Simulation summary

AlGaB2N2As2 (space group Pmm2, No. 25) | MACE-MPA-0+D3(BJ) (machine-learned potential) (remark: doubtful: it relaxed to a cell whose proportions differ from the given one's by over 8%) | energy relative to the composition-weighted average of AlBNAs and GaBNAs in their P-6m2 forms: 7.331 meV per atom